Computed values

Task: estimate the r²SCAN on r²SCAN+rVV10 geometries result for a surface Ti atom (bonded to 5 O, and to N of the adsorbate; 0.9 Å below the adsorbate-free surface's top heavy atom) beside reacted Hf(NMe2)4 (split into C6H18HfN3 (on O and Ti) and C2H6N (on Ti)) on clean rutile-TiO2(110) slab (0.87 nm⁻² coverage) (remark: other products may be lower).
Answer: ground-state partial charge on Ti from Bader analysis 2.24 e